Computed values

Nb2IrPd [P4/mmm, #123] was studied in DFT-r2SCAN, where its second-order elastic constant C11 equals 416 GPa, its second-order elastic constant C12 equals 122 GPa, its second-order elastic constant C13 equals 155 GPa, its second-order elastic constant C33 equals 390 GPa, its second-order elastic constant C44 equals 122 GPa and its second-order elastic constant C66 equals 35.5 GPa.
Pd4AgZn15 [P4/mmm] was studied in DFT-r2SCAN, where its unscreened Drude plasma energy equals 7.86 eV, its minimum Drude plasma frequency over polarization directions equals 7.22 eV, its first (lowest) plasmon energy equals 13.20 eV, its plasmonic figure of merit −ε′/ε″ at 633 nm equals 0.97, its solar absorptivity of the opaque material equals 21 % and its light transmittance τ_v of a 10 nm layer equals 30 %.
strontium oxide [P63/mmc, #194] was studied in DFT-r2SCAN, where its conduction-band density-of-states effective mass equals 1.4 m0, its CB effective density of states at room temperature equals 4.3e+19 per cm³, its CB1–CB2 separation equals 0.00 eV, its effective hole mass equals 1.4 m0, its density-of-states mass m_d* for holes equals 1.5 m0 and its effective DOS N_v (T = 300 K) equals 4.8e+19 per cm³.
BaZn2(PO4)2 [R-3, #148] was studied in DFT-r2SCAN, where its occupation n_5p per Ba atom equals 6.0, its Ba 5p-band center vs. VBM (occupied states) equals -10.25 eV, its occupation n_3d per Zn atom equals 10, its Zn 3d-band center vs. VBM (occupied states) equals -4.19 eV, its occupation n_3p per P atom equals 1.1 and its P 3p-band center vs. VBM (occupied states) equals -5.02 eV.
Y2AuSi3 [Fmmm] was studied in DFT-r2SCAN, where its Y 4d projected DOS at the Fermi level (states/eV per Y atom) equals 0.65, its Au 5d projected DOS at the Fermi level (states/eV per Au atom) equals 0.077 and its Si 3p projected DOS at the Fermi level (states/eV per Si atom) equals 0.094.
Within r2SCAN + spin-orbit coupling, ordered In0.75Al0.25Sb [P-43m, #215] is found to have a valence-band split-off energy of 0.70 eV, a VB spin splitting of 0.00 meV and a spin splitting of the conduction band of 0.00 meV.
Ba3Ca12Mg [P4/mmm, #123] was studied in DFT-r2SCAN, where its unscreened Drude plasma energy equals 1.90 eV, its minimum Drude plasma frequency over polarization directions equals 1.72 eV, its first (lowest) plasmon energy equals 8.15 eV, its plasmonic figure of merit −ε′/ε″ at 633 nm equals 1.4, its solar absorptivity of the opaque material equals 32 % and its light transmittance τ_v of a 10 nm layer equals 59 %.
Pd2Pt3Zn4 [P-3m1, #164] was studied in DFT-r2SCAN, where its Bader volume averaged over Pd sites equals 15.6 Å3, its Bader volume averaged over Pt sites equals 18.5 Å3 and its Bader volume averaged over Zn sites equals 10.4 Å3.
V6MnAl [Amm2, #38] was studied in DFT-r2SCAN, where its Bader volume averaged over V sites equals 12.7 Å3, its Bader volume averaged over Mn sites equals 15.7 Å3 and its Bader volume averaged over Al sites equals 14.0 Å3.
Within DFT-r2SCAN, Nb2Ni2Rh [P4/mbm, #127] is found to have a cell volume per atom of 14.1 Å³ per atom.
RbLuP2O7 [P21/c, #14] was studied in DFT-r2SCAN, where its CBM effective mass equals 0.52 m0.
Within r2SCAN+U, Li5TiCl8 [Cmmm, #65] is found to have a magnetic moment per atom of 0.00 μB/atom.
Within r2SCAN+U, Sr2La3Ti2O10 [Pm, #6] is found to have a Bader volume averaged over Sr sites of 16.4 Å3, a Bader volume averaged over La sites of 17.9 Å3, a Bader volume averaged over Ti sites of 7.1 Å3 and a Bader volume averaged over O sites of 13.5 Å3.
Within r2SCAN+rVV10, Cs2TcOBr5 [I4mm, #107] is found to have a Bader volume averaged over Cs sites of 37.1 Å3, a Bader volume averaged over Tc sites of 12.9 Å3, a Bader volume averaged over O sites of 19.6 Å3 and a Bader volume averaged over Br sites of 36.1 Å3.
Nb2RhPt9 [P4/mmm, #123] was studied in DFT-r2SCAN, where its occupation n_4d per Nb atom equals 4.0, its occupied Nb 4d band center relative to the Fermi level equals -4.00 eV, its occupation n_4d per Rh atom equals 8.3, its occupied Rh 4d band center relative to the Fermi level equals -1.92 eV, its occupation n_5d per Pt atom equals 8.9 and its occupied Pt 5d band center relative to the Fermi level equals -3.91 eV.
Within r2SCAN+rVV10, C32H28MnO10 [P-1, #2] is found to have an occupation n_2p per O atom of 4.5 and an O 2p-band center vs. VBM (occupied states) of -5.55 eV.
K2TlNbBr8 [P-1, #2] was studied in r2SCAN+rVV10, where its calculated energy band gap equals 0.75 eV.
Within r2SCAN+U, Li4FeSiO6 [C2] is found to have a nearest-neighbour Si–O distance of 1.79 Å, a nearest-neighbour Fe–O distance of 1.87 Å and a nearest-neighbour Li–O distance of 1.98 Å.
ZrPdAl2 [Pnma] was studied in DFT-r2SCAN, where its Zr 4d projected DOS at the Fermi level (states/eV per Zr atom) equals 0.37, its Pd 4d projected DOS at the Fermi level (states/eV per Pd atom) equals 0.057 and its Al 3p projected DOS at the Fermi level (states/eV per Al atom) equals 0.075.
Sr2CdTcO6 [P-1, #2] was studied in DFT-r2SCAN, where its magnetic moment per atom equals 0.10 μB/atom.
Li5Pt2H9 [I4/mcm, #140] was studied in DFT-r2SCAN, where its modulus of rigidity equals 18.0 GPa, its modulus of elasticity in tension equals 47.0 GPa, its Poisson's ratio σ equals 0.30, its ρ equals 4.93 g/cm3, its bulk modulus B equals 39.9 GPa and its universal anisotropy equals 9.2.
Within DFT-r2SCAN, Ti8C3N [P63mc, #186] is found to have a nearest-neighbour Ti–C distance of 2.07 Å and a nearest-neighbour Ti–N distance of 2.09 Å.
ordered Cs0.5Rb0.5CuF4 [I-4, #82] was studied in DFT-r2SCAN, where its Bader partial charge averaged over Cs sites equals 0.94 e, its Bader partial charge averaged over Rb sites equals 0.93 e, its Bader partial charge averaged over Cu sites equals 1.57 e and its Bader partial charge averaged over F sites equals -0.63 e.
ZrCo5Zn7 [Imm2] was studied in DFT-r2SCAN, where its electric field gradient V_zz at Zr equals 4.35 ×10²¹ V/m², its Zr quadrupolar asymmetry parameter η_Q equals 0.30, its abs(C_Q) for Zr equals 18.5 MHz and its highest ν_NQR(Zr) equals 5.46 MHz.
Within DFT-r2SCAN, K2Ni2USe4 [P-1, #2] is found to have a formation energy from the elements of -1.13 eV per atom.
Within DFT-r2SCAN, Ti4Ta2C3Sb3 [C2/c, #15] is found to have a nearest-neighbour Ta–C distance of 2.16 Å, a nearest-neighbour Ti–C distance of 2.16 Å and a nearest-neighbour Ti–Sb distance of 2.85 Å.
FeRh4ZnAl2 [P4/mmm, #123] was studied in DFT-r2SCAN, where its density of states at the Fermi level equals 0.16 per eV per atom.
C15H8ClNO2 [P-1, #2] was studied in r2SCAN+rVV10, where its bulk modulus divided by modulus of rigidity equals 2.19, its compressional wave velocity equals 3.57 km s⁻¹, its shear wave velocity equals 1.90 km s⁻¹, its average sound velocity equals 2.13 km s⁻¹, its Debye temperature θ_D equals 294 K and its minimum phonon thermal conductivity equals 0.88 W m-1 K-1.
Ni2RhSe2 [P-1, #2] was studied in DFT-r2SCAN, where its occupation n_3d per Ni atom equals 8.9, its occupied Ni 3d band center relative to the Fermi level equals -1.75 eV, its occupation n_4d per Rh atom equals 8.2, its occupied Rh 4d band center relative to the Fermi level equals -3.14 eV, its occupation n_4p per Se atom equals 4.4 and its occupied Se 4p band center relative to the Fermi level equals -5.29 eV.
Within r2SCAN+rVV10, CsCuCdS2 [Cmme, #67] is found to have an occupation n_3p per S atom of 5.2 and a S 3p-band center vs. VBM (occupied states) of -2.45 eV.
Y3PdIn3Si2 [P-62m, #189] was studied in DFT-r2SCAN, where its formation energy from the elements equals -0.75 eV per atom.
Within r2SCAN+rVV10, CaAgUSe4 [Imma, #74] is found to have a Bader volume averaged over Ag sites of 24.6 Å3, a Bader volume averaged over Ca sites of 13.7 Å3, a Bader volume averaged over U sites of 19.9 Å3 and a Bader volume averaged over Se sites of 35.0 Å3.